Computed values

Ba(AsF6)F [P-1], at 300 K / DFT-r2SCAN / frequency at 50% cumulative lattice thermal conductivity 48 cm⁻¹ / frequency at 90% cumulative lattice thermal conductivity 377 cm⁻¹
Pd$_{2}$BaP$_{2}$ [P4/mmm] / DFT-r2SCAN / vib. free energy (50 K) 28 meV/atom / vib. free energy (100 K) 23 meV/atom / vib. free energy (200 K) 0.0 meV/atom / vib. free energy (298 K) -34 meV/atom / vib. free energy (600 K) -180 meV/atom / vib. free energy (1000 K) -433 meV/atom